Computed values

DFT (r2SCAN) run on WPO4F in C2/c finished: lattice parameter a = 7.009 Å, b = 7.933 Å, length of lattice vector c = 7.450 Å
hybrid DFT (HSE06) run on CaCd2 in P63/mmc, no. 194, (10-10) facet, 5.1 Å slab finished: vacuum work function = 3.03 eV